Crystal & Space group & Method & B0 [GPa] \\
\hline
Zr2WOs3 & R-3m, #166 & DFT (r2SCAN) & 260 \\
Ta3CrC4 & Pm-3m, #221 & DFT (PBEsol) & 323 \\
Y5TaN6 & C2/m, #12 & DFT (r2SCAN) & 193 \\
NaLiMgSnSe4 & I-4, #82 & r2SCAN+rVV10 & 27 \\
CdBeTe2 & I-42d, #122 & DFT (r2SCAN) & 49 \\
IrB & Cmcm & DFT (PBEsol) & 170 \\
Mg2Zn5AlOF15 & Pmm2, #25 & DFT (r2SCAN) & 117 \\
Hf6Pd4Pt4Al3Sn3 & P-4m2, #115 & DFT (r2SCAN) & 157 \\
Be2GaGeSiN5 & Cmc2_1, #36 & DFT (r2SCAN) & 215 \\
TlIn3P4 & I-42m, #121 & r2SCAN+rVV10 & 67 \\
nickel nitrate & C2/c, #15 & r2SCAN+U+rVV10 & 22 \\
Ba2YO3F & P4/nmm, #129 & DFT (r2SCAN) & 83 \\